Simulation summary

When Mn at the Σ13 (510)[001] symmetric tilt grain boundary in fcc Cu (one solute atom per 0.98 nm²) is calculated with DFT-r2SCAN (remark: only its sign was checked against measurements), the Rice-Wang change in the work of separation per solute atom (negative if embrittling) (solute left where the cleavage finds it) is 0.42 eV and the change in the work of separation per area (solute left where the cleavage finds it) is 0.07 J/m². We ran RPBE on niobium at the Σ13 (431)[-111] symmetric tilt boundary of body-centered cubic Mo (Γ = 1/1.01 atoms/nm²) (remark: only its sign in r2SCAN was checked against measurements) and found that its Rice-Wang change in the work of separation per solute atom (negative if embrittling) (solute at its most stable site on either fracture surface) is 0.13 eV.